Calculated properties

compound & system & method & remark & Bader charge of the reacting O atom at the transition state [e] & Bader charge of the reacting H atom at the transition state [e] & Bader charge of the reacting Ti atom at the transition state [e] & Bader charge of the reacting Cl atom at the transition state [e] \\
\hline
(101) face of α-cristobalite (SiO₂) bearing 4.9 single silanols (≡Si–OH) per square nanometre & reaction Ga-O-H* + TiCl4 → Ga-O-TiCl3* + HCl (next cycle's ligand exchange; following O-H* + GaMe3 → O-GaMe2* + CH4 and then O-GaMe2* + H2O → O-GaMe(OH)* + CH4 and then O-GaMe(OH)* + H2O → O-Ga(OH)2* + CH4; the grafted Ga is bonded to one O and one OH of the surface), 1.63 nm² supercell & r²SCAN+rVV10 & the starting surface has a lower form; charges from the smooth valence density & -1.20 & 0.56 & 2.08 & -0.62 \\